r2SCAN ΔSCF predicts that N on O's site next to interstitial H in rutile SnO2 (space group P42/mnm) (charge 0, atom: Sn with 5 O at 2.06 to 2.08 Å and 1 N at 2.12 Å, 2.1 Å from the defect) (remark: such values missed their lab check, which had only other elements) has a Sn 3d core-electron binding energy shift (ΔCEBE) relative to the pristine lattice of -0.14 eV, an initial-state contribution to the Sn 3d core-level shift relative to the perfect crystal of -0.08 eV and a ΔE<sub>B</sub>(Sn 3d) due to final-state effects (vs. the pristine host) of -0.06 eV.
PBE0-D3(BJ)/SMD//B3LYP-D4 with no outer waters gives the aqueous equilibrium [Sb(OH)3] + C4H6O6 ⇌ [Sb(C4H4O6)(OH)(H2O)] + H2O (ligand, in any protonation state: L-tartrate) (remark: not checked against measurements, and ωB97M-V/SMD's mean absolute error on binding constants is 8.1 log units) a decadic logarithm of K<sub>eq</sub> at 25 °C of 2.7.
scalar-relativistic PBE0 gives a system of two uncharged Sb atoms in free space (lowest electronic state found, head-on collision, by centre-of-mass energy) (remark: not checked against measurements) a r<sub>min</sub>(E = 1 eV) of 2.012 angstrom, a r<sub>min</sub>(E = 3 eV) of 1.933 angstrom, a r<sub>min</sub>(E = 10 eV) of 1.767 angstrom, a r<sub>min</sub>(E = 30 eV) of 1.540 angstrom, a r<sub>min</sub>(E = 100 eV) of 1.252 angstrom and a r<sub>min</sub>(E = 300 eV) of 1.001 angstrom.
r2SCAN gives an O<sub>2</sub>_i molecule in a-In-Ga-Zn-O at an In:Ga:Zn atomic ratio of 3:2:1 (at a site beside a void where it rests at charge 0 as a triplet O2 molecule, with O bonded to no metal, and O bonded to In at 2.58 Å, Fermi level at the conduction band minimum, against O2 gas) (remark: a learned potential made the glass; not checked against measurements, and a related check on crystals missed; without dispersion; one site in one model) a formation energy in charge state 0 of 0.78 eV, a formation energy in charge state -1 of 0.33 eV and a formation energy in charge state -2 of 0.24 eV.